| crystal | space group | case | functional | remark | isotropic HFCC of ²⁹Si [MHz] | b(²⁹Si) (A∥ = a + 2b) [MHz] |
|---|---|---|---|---|---|---|
| 4H-SiC | P63mc | As on Si's site next to B on C's site, 4H polytype, charge +1, spin 1/2, on the quasi-cubic site of C and the quasi-cubic site of Si, about C1 symmetry, nucleus: Si with 4 C at 1.88 to 1.90 Å, 4.75 Å from the atom with the most spin | HSE06 | probably depends on the cell's size; rough, as it's sensitive to the k-mesh; the isotropic part lacks core polarization | 11.0 | -3.28 |